{"compound": "Sr6InAl", "space_group": "I4/mmm", "system": "(100) surface, 14.3 Å film", "method": "PET-OMat-S (machine-learned potential)", "specific surface energy [J/m^2]": 0.3}
{"compound": "tetragonal Au1 C2 K1(110) surface", "space_group": "P4/mmm, No. 123", "system": "9.0 Å thick film", "method": "TPSS", "remark": "doubtful: it includes the strain energy of another functional's geometry", "specific surface energy [J/m^2]": 0.1}
{"compound": "tetragonal Au1 I4 K5(001) surface", "space_group": "I4/mmm, No. 139", "system": "17.3 Å thick film", "method": "SevenNet-l3i5+D3(BJ) (machine-learned potential)", "specific surface energy [J/m^2]": 0.2}
{"compound": "trigonal Co1 Cu1 In3(11-20) surface", "space_group": "P3m1, No. 156", "system": "4.4 Å thick film", "method": "HSE", "remark": "doubtful: it includes the strain energy of another functional's geometry", "specific surface energy [J/m^2]": 1.0}
{"compound": "tetragonal Au2 Si2 Yb1(100) surface", "space_group": "I4/mmm, No. 139", "system": "6.4 Å thick film", "method": "SG4", "remark": "doubtful: it includes the strain energy of another functional's geometry", "specific surface energy [J/m^2]": 1.2}
{"compound": "tetragonal B2 C1 Ir2 La1(100) surface", "space_group": "I4/mmm, No. 139", "system": "5.8 Å thick film", "method": "r2SCAN+SOC", "specific surface energy [J/m^2]": 2.2}
{"compound": "cubic Cu1 La1 Rh1 Y1(110) surface", "space_group": "F-43m, No. 216", "system": "4.9 Å thick film", "method": "HSE", "remark": "doubtful: it includes the strain energy of another functional's geometry", "specific surface energy [J/m^2]": 0.7}
{"compound": "rhombohedral Co2 Ga4 Ir1 Ni1(11-20) surface", "space_group": "R-3m, No. 166", "system": "8.2 Å thick film", "method": "GGA-PBEsol", "specific surface energy [J/m^2]": 1.4}
{"compound": "orthorhombic Ag1 Cu5(010) surface", "space_group": "Cmmm, No. 65", "system": "5.5 Å thick film", "method": "BEEF-vdW", "remark": "doubtful: it includes the strain energy of another functional's geometry", "specific surface energy [J/m^2]": 1.4}
{"compound": "monoclinic Al2 C1 Fe2 La2(010) surface", "space_group": "C2/m, No. 12", "system": "10.5 Å thick film", "method": "r2SCAN+rVV10", "specific surface energy [J/m^2]": 1.8}
{"compound": "Ru2Si", "space_group": "C2/m", "system": "(001) surface, 5.4 Å film", "method": "r²SCAN", "specific surface energy [J/m^2]": 2.6}
{"compound": "hexagonal Be1 Na1 P1(11-20) surface", "space_group": "P6_3/mmc, No. 194", "system": "9.2 Å thick film", "method": "GGA-PBEsol", "specific surface energy [J/m^2]": 1.0}
{"compound": "rhombohedral Co6 Nb2 Ta5(10-11) surface", "space_group": "R-3m, No. 166", "system": "4.2 Å thick film", "method": "r²SCAN", "specific surface energy [J/m^2]": 3.0}
{"compound": "cubic Po1 Y1(10-10) surface", "space_group": "Fm-3m, No. 225", "system": "7.6 Å thick film", "method": "TM", "remark": "doubtful: it includes the strain energy of another functional's geometry", "specific surface energy [J/m^2]": 0.8}
{"compound": "La2AlSi", "space_group": "Pmc21", "system": "(010) surface, 12.1 Å film", "method": "HSE", "remark": "doubtful: it includes the strain energy of another functional's geometry", "specific surface energy [J/m^2]": 1.1}
{"compound": "rhombohedral C1 Y3(11-20) surface", "space_group": "R-3m, No. 166", "system": "5.3 Å thick film", "method": "HSE", "remark": "doubtful: it includes the strain energy of another functional's geometry", "specific surface energy [J/m^2]": 1.2}
{"compound": "alpha-dimagnesium tricarbide(001) surface", "system": "5.6 Å thick film", "method": "MS-PBEl", "specific surface energy [J/m^2]": 1.0}
{"compound": "CdSn4Se5", "space_group": "I4/m", "system": "(110) surface, 13.2 Å film", "method": "TM", "remark": "doubtful: it includes the strain energy of another functional's geometry", "specific surface energy [J/m^2]": 0.3}
{"compound": "tetragonal Fe1 Hf1 Ni1 Si2(100) surface", "space_group": "I-4m2, No. 119", "system": "7.4 Å thick film", "method": "HISS", "remark": "doubtful: it includes the strain energy of another functional's geometry", "specific surface energy [J/m^2]": 1.8}
{"compound": "PdCuAl2", "space_group": "Fm-3m", "system": "(110) surface, 6.4 Å film", "method": "EAM (force field)", "specific surface energy [J/m^2]": 1.2}
{"compound": "tetragonal Sc4 Zn1 Zr1(110) surface", "space_group": "P4/mmm, No. 123", "system": "9.1 Å thick film", "method": "r²SCAN", "specific surface energy [J/m^2]": 1.3}
{"compound": "monoclinic Al2 Cu4 Ni1(010) surface", "space_group": "Cm, No. 8", "system": "3.6 Å thick film", "method": "GGA-PBEsol", "specific surface energy [J/m^2]": 1.8}
{"compound": "tetragonal Bi2 Ti1(101) surface", "space_group": "I4/mcm, No. 140", "system": "4.5 Å thick film", "method": "MACE-MPA-0 (machine-learned potential)", "specific surface energy [J/m^2]": 0.6}
{"compound": "Ti4CoCu3", "space_group": "I4mm", "system": "(100) surface, 6.4 Å film", "method": "GGA-PBEsol", "specific surface energy [J/m^2]": 2.0}